Crystal & Space group & System & Functional & Remark & Result \\
\hline
a-In-Zn-O (cation ratio In:Zn = 1:5) & - & O atom (bonded to 4 Zn; 3.43 Å from the defect) at an O vacancy holding one H (charge -1; as H on metal; the missing O was bonded to 4 Zn; nearest metals Zn at 1.8 Å, Zn at 1.9 Å, Zn at 2.1 Å, Zn at 2.7 Å and Zn at 3.1 Å) & DFT-r2SCAN & not checked against measurements; a learned potential made the glass; it may ionize in a larger cell; metals trap two of the electrons, and in HSE06 such forms are almost never as stable as charge +1; without the cell's charged background, about 0.2 eV higher per unit of positive charge; with the core hole its sign may differ & initial-state contribution to the O 1s binding energy shift from the average over O atoms in the defect-free film -0.06 eV; initial-state ΔBE(O 1s) vs. the same atom without the defect -0.02 eV \\
the gas-phase dissociative ionization e⁻ + CF3CH2OCF2CHF2 → CHF2CFOCH2CF3 + F⁺ + 2 e⁻ & - & parent molecule: 1,1,2,2-tetrafluoroethyl 2,2,2-trifluoroethyl ether & r2SCAN-D4//ωB97X-D3(BJ) & - & thermochemical onset at 0 K 22.61 eV \\
Si-O bond breaking by OH⁻ (aqueous, SiO_xN_y cluster model Si(NH$_{2}$)$_{3}$-OSiH$_{3}$) & - & extra explicit waters: 3, etchant: 1 M, mechanism: associative & ωB97M-V/SMD//B3LYP-D4 & this method missed its lab check & ΔE$_{elec}$ of the reactant complex vs. separated reactants -38.8 kJ/mol; E$_{el}$(TS1) − E$_{el}$(separated reactants) for Si–O bond formation with H transfer -11.8 kJ/mol; adduct-intermediate electronic energy measured from the reactants at infinite separation -66.6 kJ/mol; electronic energy ΔE of the second TS (rupture of the Si–O bond) measured from the separated reactants -34.6 kJ/mol; ΔE$_{elec}$ of the product complex vs. separated reactants -92.5 kJ/mol \\
gaseous SnC6ClH16N, the monomer of Sn2(NEt2)2(Me)4Cl2 & - & from the crystal with space group C2/c, 4 formula units per primitive cell & rev-vdW-DF2 & - & permanent dipole moment 2.91 D \\
CaPdSn$_{2}$ & Cmcm & r²SCAN meta-GGA geometry, axes labelled b, c, a from longest to shortest & LAK + Boltzmann transport with a constant mean free path & the same calculation in r2SCAN missed its lab check & 1/(e·abs(mean R$_{H}$)) at 295 K 3.48 ×10²² cm⁻³; μ$_{Hall}$/ℓ (T = 295 K, MFP ℓ in nm) 0.977 cm² V⁻¹ s⁻¹ \\
Rh(111) with its terrace covered by 1.0 Br per nm² & - & etch step *RhBr2 + *Br → RhBr3(g) (the Rh is an adatom, and takes Br from the terrace), 0.99 nm² surface cell & r2SCAN+rVV10 & r2SCAN+rVV10's magnetism here may be an artefact & Bader charge of the reacting Br atom at the transition state -0.34 e \\
rock salt-type GaN:B (2.08% of cations) & - & no applied stress, one SQS realization with cell contents Ga$_{47}$BN$_{48}$ & r2SCAN+rVV10 & not checked against measurements & cell parameter a 4.214 Å \\
isolated neutral K–Ga atom pair & - & lowest electronic state found, relative to the separated-atom limit & scalar-relativistic PBE0 & not checked against measurements & two-body interaction energy at 1.1 Å separation 64.66 eV; two-body interaction energy at 1.2 Å separation 43.80 eV; two-body interaction energy at 1.3 Å separation 29.90 eV; two-body interaction energy at 1.4 Å separation 20.66 eV; two-body interaction energy at 1.5 Å separation 14.47 eV; two-body interaction energy at 1.6 Å separation 10.27 eV \\
t-O$_{2}$Zr & - & interstitial Au atom (Au$_{\mathrm{i}}$) & DFT-r2SCAN & this charge state isn't settled & r$_{min}$(Au–O), charge state q = +4 1.98 Å; r$_{min}$(Au–O), charge state q = -3 2.31 Å \\
reaction Ti(N(CH3)2)(Cp)* → Ti(N(CH3)2)* + (Cp)* on N/Ti-terminated TiN(100) & - & - & RPBE//rev-vdW-DF2 & this method puts whole depositions too far uphill & ΔE$_{rxn}$ (species adsorbed separately) 2.19 eV \\
unsupported (0001) slab of corundum-type α-Al$_{2}$O$_{3}$ (space group R-3c) containing 8 cation layers & - & 1 adsorbed HCl per face per 20 Å² surface unit cell, indices based on a 4.8 × 4.8 × 13.0 Å unit cell & PBEsol on r2SCAN+rVV10 geometries & not checked against measurements; sensitive to the arrangement of H & vacuum-level difference ΔE$_{vac}$ between the two sides (absolute value) 0.00 eV \\
[FeCl$_{3}$(OH)]- in aqueous media & - & tetrahedral, sextet & ωB97M-V/SMD//B3LYP-D4 with no outer waters & - & lowest Fe–Cl bond order (Wiberg) 0.51; highest iron–chlorine Wiberg bond order 0.52; WBI(Fe–OH) 0.61 \\
the aqueous equilibrium [Cu(H2O)6]²⁺ + NH3 ⇌ [Cu(NH3)(H2O)4]²⁺ + 2 H2O & - & - & LC-ωPBE-D3(BJ)/SMD//B3LYP-D4 with no outer waters & the same calculation in ωB97M-V/SMD missed its lab check; the method's mean absolute error on like measurements is 8.8 log units & decadic logarithm of the complexation constant at 25 °C 9.8 \\
low-k organosilicate glass (SiCOH) with a 1:3 CH3:Si ratio (Si$_{30}$C$_{10}$O$_{55}$H$_{30}$ supercell) & - & one He atom, most favorable site in one cell, center to nearest glass atom 2.87 Å before insertion, shortest contact after insertion 2.88 Å for He–H, no thermal motion & r2SCAN+rVV10 & the glass is a bond-switching model & highest harmonic vibrational wavenumber of the guest in the rigid glass 100 cm^-1; 2nd highest guest harmonic frequency in the frozen-host approximation 80 cm^-1 \\
gaseous CuCl(CO) & - & name: carbonylchlorocopper & binary-encounter-Bethe (BEB) theory on Hartree-Fock orbitals with an ωB97M-V threshold & not checked against measurements; Hartree-Fock's electronic state may differ from DFT's & σ$_{ion}$ (total, electron impact, 12 eV) 0.517 Å²; σ$_{ion}$ (total, electron impact, 15 eV) 1.46 Å²; σ$_{ion}$ (total, electron impact, 20 eV) 2.96 Å²; σ$_{ion}$ (total, electron impact, 30 eV) 5.40 Å²; σ$_{ion}$ (total, electron impact, 50 eV) 7.73 Å²; σ$_{ion}$ (total, electron impact, 70 eV) 8.48 Å² \\
clean Cu(111) & - & reaction HfCpCl3 → Hf(C5H5)Cl2* + Cl* (HfCpCl3 = trichloro(cyclopentadienyl)hafnium), 0.88 nm² supercell & r2SCAN+rVV10 & - & Bader charge of the reacting Cu atom at the transition state -0.01 e; Bader charge of the reacting Hf atom at the transition state 2.12 e; Bader charge of the reacting Cl atom at the transition state -0.61 e \\
gas-phase dissociative electron attachment e⁻ + iPr → CH3CH + CH3⁻ & - & parent molecule: isopropyl radical & CCSD(T)//ωB97X-D3(BJ) & not checked against measurements; a ground state's spin is unsure & thermochemical onset at 0 K 4.10 eV \\
C dangling bond (backed by three C) near the interface of SiO2 on diamond(111) & - & 0.7 Å into the diamond from interface 1, total charge 0, reaction: C• + H2 → C-H + H & HSE06 + transition-state theory with a kT/h prefactor & one path at one site in one model; not checked against measurements & log10 of the ZPE-corrected forward rate constant in s⁻¹ at 125 °C 5.8; log10 of the ZPE-corrected forward rate constant in s⁻¹ at 400 °C 8.9; log10(k$_{reverse}$ [s⁻¹]) at 125 °C, incl. ZPE 6.3; log10(k$_{reverse}$ [s⁻¹]) at 400 °C, incl. ZPE 9.2 \\
elementary step CH$_{3}$* → CH$_{2}$* + H* on the N-terminated (10-11) surface of ε-phase TaN & - & - & harmonic transition-state theory on rev-vdW-DF2 & this method missed its lab check on barriers & log10(k$_{1}$/s⁻¹), forward step, T = 200 °C 7.3; log10(k$_{1}$/s⁻¹), forward step, T = 300 °C 8.1; log10(k$_{1}$/s⁻¹), forward step, T = 400 °C 8.7; log10(k$_{rev}$/s⁻¹) at 300 °C, per site at unit coverages 2.4 \\
aqueous [Zn(C2H4NO2)(OH)(H2O)3] & - & octahedral, singlet, ligand bound by 1 amine N and 1 carboxyl O; ligand, in any protonation state: glycinate & B3LYP-D4/C-PCM with no outer waters & - & highest harmonic frequency 3838 cm^-1 \\
isolated neutral K–Mo atom pair & - & positive sign corresponds to δ+ on Mo, lowest electronic state obtained & scalar-relativistic r2SCAN & - & net electric dipole at a pair distance of 2 Å -5.47 D; net electric dipole at a pair distance of 2.2 Å -5.13 D; net electric dipole at a pair distance of 2.4 Å -4.67 D; net electric dipole at a pair distance of 2.6 Å -4.38 D; net electric dipole at a pair distance of 2.8 Å -4.30 D; net electric dipole at a pair distance of 3 Å -4.24 D \\
an isolated pair of neutral Sn and Cs atoms & - & lowest electronic state found, head-on collision, by centre-of-mass energy & scalar-relativistic LDA & not checked against measurements & r$_{min}$ at 1000 eV 0.741 Å; r$_{min}$ at 3000 eV 0.533 Å \\
a free-standing (101) film of 4 cation layers cut from anatase (I41/amd) TiO2 & - & at -2% biaxial strain, bare & r2SCAN+rVV10 & not checked against measurements; these methods wrongly put other TiO2 phases below rutile & energy relative to the bulk rutile (P42/mnm) phase without strain 263.8 meV per cation; energy of the equally strained crystal that it was cut from relative to the bulk rutile (P42/mnm) phase without strain 20.9 meV per cation \\
monoclinic (P21/c) ZrO$_{2}$ with Y on 6.25% and Ce on 3.12% of cation sites and compensating vacancies on 1.56% of O sites & - & no applied stress, one SQS realization with cell contents Zr$_{29}$Y$_{2}$CeO$_{63}$ & r2SCAN+rVV10 & not checked against measurements & energy above the polar orthorhombic phase (Pca2_1) -15.7 meV per formula unit \\
baddeleyite-type HfO$_{2}$ & - & O vacancy adjacent to a N-for-O substitution (VO–NO), charge 0, spin 1/2, on the O site with 4 Hf at a mean 2.20 Å and the O site with 3 Hf at a mean 2.08 Å, about C1 symmetry, nucleus: O with 4 Hf at 2.15 to 2.28 Å, 6.05 Å from the atom with the most spin & r2SCAN on HSE06 geometries & - & ¹⁷O nuclear quadrupole coupling e²Qq/h -0.94 MHz; Voronoi atomic spin population ρ 0.008 electrons \\
LaRh6Ge4 & P-6m2 & r2SCAN structure & LAK & - & ballistic-limit conductance per cross-sectional area, current crossing the (0001) plane 0.401 ×10¹⁵ S/m²; ballistic-limit conductance per cross-sectional area, current crossing the (10-10) plane 0.308 ×10¹⁵ S/m²; ballistic-limit conductance per cross-sectional area, current crossing the (11-20) plane 0.310 ×10¹⁵ S/m²; ballistic-limit conductance per cross-sectional area, current crossing the (10-11) plane 0.363 ×10¹⁵ S/m² \\
aqueous cleavage of the Si-O bond of Si(OH)-O at a bridgehead of the cage Si(OSiH2O)3SiH (a cluster model of SiO2) by water & - & 3 additional explicit water molecules, pure water, associative mechanism & ωB97M-V/C-PCM//B3LYP-D4 & this method missed its lab check; the change with temperature is unreliable & base-10 logarithm of the per-bond Eyring rate (s⁻¹) in neat water at 80 °C -4.3; base-10 logarithm of the per-bond Eyring rate (s⁻¹) in neat water at 160 °C -3.0 \\
bare Mo(110) versus β-Si$_{3}$N$_{4}$(0001) with 6.0 OH and 6.0 NH per nm² & - & initial uptake of MoCl5 after the inhibitor pyridine (100 Pa; a layer with a one-molecule gap in each cell wherever it stays), precursor supplied at 10 Pa & transition-state theory on optB88-vdW//r2SCAN+rVV10 (no better than guessing on published processes) & r2SCAN+rVV10 missed its lab check on sticking probabilities; first steps on ideal surfaces, not a film's selectivity; the limits are for a further step that takes 1 s or no time; the slab has a lower form; this approach missed its lab check on selectivity; uptake on Mo(110) may be too high; uptake on hydroxylated Si3N4 may be too high & lower end of the estimated range of log10 of the Mo(110) versus hydroxylated Si$_{3}$N$_{4}$ uptake-rate ratio at 250 °C 0.0; lower end of the estimated range of log10 of the Mo(110) versus hydroxylated Si$_{3}$N$_{4}$ uptake-rate ratio at 550 °C 1.6; upper-bound log₁₀ uptake-rate ratio, Mo(110)/hydroxylated Si$_{3}$N$_{4}$, at 250 °C 4.1; upper-bound log₁₀ uptake-rate ratio, Mo(110)/hydroxylated Si$_{3}$N$_{4}$, at 550 °C 4.2 \\
an isolated pair of neutral N and I atoms & - & lowest electronic state found, relative to the separate atoms & scalar-relativistic ωB97M-V & not checked against measurements & two-body interaction energy at 1.8 Å separation -1.608 eV; two-body interaction energy at 2 Å separation -1.878 eV \\
LaTe$_{3}$ & Cmcm & r²SCAN meta-GGA geometry, axes labelled b, c, a from longest to shortest & HSE06 + Boltzmann transport with a constant mean free path & not checked against measurements; without dispersion, so weakly bound layers or chains may lie too far apart & [ρ(B) − ρ(0)]/ρ(0) (orbital, B ⊥ J, mean of three axes, Bλ = 100 T nm) 2.4 %; [ρ(B) − ρ(0)]/ρ(0) (orbital, B ⊥ J, mean of three axes, Bλ = 1000 T nm) 97 %; relative resistivity change from orbital motion in a longitudinal magnetic field, averaged over three axes at Bℓ = 100 T nm 0.49 %; relative resistivity change from orbital motion in a longitudinal magnetic field, averaged over three axes at Bℓ = 1000 T nm 14 % \\
gas-phase reaction Al(guan)3 → Al(guan)2 + guan & - & guan: N,N'-diisopropyl-2-dimethylamidoguanidinato & PBE0-D3(BJ) & not checked against measurements & bond dissociation enthalpy, ΔH_298 412.8 kJ/mol; entropy of reaction at 298 K and 1 bar 270 J/(mol K) \\
Pb$_{5}$Rh$_{4}$ & Fmmm & r2SCAN-relaxed structure, a < b < c & r2SCAN with spin–orbit coupling & - & ballistic-limit conductance per cross-sectional area, current crossing the (001) plane 0.293 ×10¹⁵ S/m²; ballistic-limit conductance per cross-sectional area, current crossing the (100) plane 0.199 ×10¹⁵ S/m²; ballistic-limit conductance per cross-sectional area, current crossing the (010) plane 0.199 ×10¹⁵ S/m²; ballistic-limit conductance per cross-sectional area, current crossing the (110) plane 0.207 ×10¹⁵ S/m²; ballistic-limit conductance per cross-sectional area, current crossing the (101) plane 0.206 ×10¹⁵ S/m²; ballistic-limit conductance per cross-sectional area, current crossing the (011) plane 0.223 ×10¹⁵ S/m² \\